First-principles data

Within PBEsol, the band of the symmetric N-C stretch of CH3 bonded to N (one mode per cell) at the reacting site before the step O-H* + O-SiMe2(NMe2)* → (O)2SiMe2* + HNMe2 (earlier: SiMe2(NMe2)2 binds at O-H and loses NMe2 as HNMe2) on a-SiO₂ (4.1 OH/nm²) (slab model with a cell area of 1.5 nm²) (remark: such values missed their lab check in r2SCAN+rVV10; one small patch, and a learned potential made the glass) is found to have an ω_harm of 950 cm⁻¹.